At the BEEF-vdW level, Pb₂SnSSe₂ (No. 164) ((10-10) plane strained biaxially by +2%) shows a volume of 29.8 Å³/atom.
At the PET-OMat-S (machine-learned potential) level, Hf₂ZnN (No. 166) (remark: without LO-TO splitting) shows a maximum zone-center phonon frequency (no LO-TO splitting) of 523 1/cm.
According to DFT (r2SCAN), BaLa₂Se₃ (No. 164) has a ΔEf of -2.28 eV per atom.
According to DFT (PBEsol), Pt2NiCuAl2 (R3m) (+2.25% shear strain between [1-100] and [11-20]) (remark: without LO-TO splitting) has a maximum zone-center phonon frequency (no LO-TO splitting) of 328 1/cm.
According to DFT (r2SCAN), Au2ZnGeS4 (I-42m) (on the lattice of Ag2ZnGeS4) has an average nearest-neighbour interatomic distance of 2.342 angstrom and a mean distance d_avg of the 4 nearest atoms from the Au site of 2.523 angstrom.
At the r²SCAN+rVV10 level, TiNbVW (No. 216) ((001) plane strained biaxially by +1.5%) shows a volume of 16.0 Å³/atom.
At the DFT (PBEsol) level, TaNb₂N₃ (No. 44) shows a theoretical band gap Eg of 0.37 eV.
According to DFT (r2SCAN), MnFe2Pd3 (P4/mmm) (remark: not the ground state) has a density of states within about 0.2 eV of the Fermi energy of 0.605 states/eV per atom, an electron spin polarization in an energy window around EF of -60.24 %, a Hill-averaged shear modulus GH of 66.25 GPa, a polycrystalline Young's modulus (Hill) of 175.1 GPa, an elastic stiffness c11 of 263.7 GPa and an elastic stiffness c12 of 75.63 GPa.
At the hybrid DFT (HSE06) level, Hf3Zn2Ga (P4/mmm) shows a volume of 18.1 Å³/atom.
According to DFT (LDA), Zr₂ZnC (No. 166) has a ΔEf of -0.63 eV per atom.
At the mBEEF level, PdNi₂InSb (No. 156) (P = 2.5 GPa) shows a density of states within about 0.2 eV of the Fermi energy of 0.483 states/eV per atom.
According to hybrid DFT (HSE06), Ca2RhGaN (P4/mmm) has a ΔEf of -0.51 eV per atom.